Calculated properties

* Al$_{2}$ZnAu$_{4}$Y [R$\bar{3}$m]: DFT (r2SCAN) Y 4d electron count per atom (filled states) 2.1, occupied Y 4d band centre relative to E$_{F}$ -2.58 eV, Au 5d electron count per atom (filled states) 9.6, occupied Au 5d band centre relative to E$_{F}$ -5.40 eV, Zn 3d electron count per atom (filled states) 10, occupied Zn 3d band centre relative to E$_{F}$ -8.06 eV
* Ba$_{5}$P$_{5}$Br$_{3}$ [C2/m]: r²SCAN+rVV10 Ba 5p electron count per atom (filled states) 6.0, occupied Ba 5p band centre relative to E$_{F}$ -13.81 eV, P 3p electron count per atom (filled states) 4.2, Br 4p electron count per atom (filled states) 5.8, occupied Br 4p band centre relative to E$_{F}$ -4.39 eV
* GaFeTa [Imma]: DFT (r2SCAN) Ga 4p electron count per atom (filled states) 2.6, occupied Ga 4p band centre relative to E$_{F}$ -3.88 eV
* PtPdRhFe [I$\bar{4}$m2]: DFT (r2SCAN) Pt 5d electron count per atom (filled states) 9.0, occupied Pt 5d band centre relative to E$_{F}$ -3.58 eV